Simulation summary

* SrNiPt3S5O3 [#8]: r2SCAN+rVV10 largest on-site spin moment 1.434 Bohr magnetons
* CoPd2 [Immm], +2.25% biaxial strain in the (001) plane: PBEsol+SOC net spin moment 0.88 μ_B/atom
* LaPdAs [#187]: r2SCAN calculated VBM–CBM gap 0.00 eV
* CrAu3 [#221]: HSE06 calculated VBM–CBM gap 0.00 eV
* Bi2TaVO8 [P2/c]: HSE06 calculated smallest direct gap 3.836 eV
* Ga5AsSb4 [#82], at the lattice parameters of In5AsSb4: SevenNet-0+D3(BJ) (machine-learned potential) Voigt–Reuss–Hill shear modulus 14.10 GPa, Young's modulus (Voigt–Reuss–Hill average) 31.12 GPa, second-order elastic constant C11 30.74 GPa, second-order elastic constant C12 3.49 GPa, second-order elastic constant C13 4.71 GPa, second-order elastic constant C33 30.42 GPa
* W3MoS7Se, 2D form: HSE06 calculated VBM–CBM gap 2.17 eV
* Al4Te2SeS [#160]: HSE06+D3(BJ) calculated smallest direct gap 2.181 eV, direction-averaged hole mass mh (harmonic mean) 0.380 m_0, Voigt–Reuss–Hill shear modulus 22.13 GPa, Young's modulus (Voigt–Reuss–Hill average) 54.78 GPa, second-order elastic constant C11 95.21 GPa, second-order elastic constant C12 24.95 GPa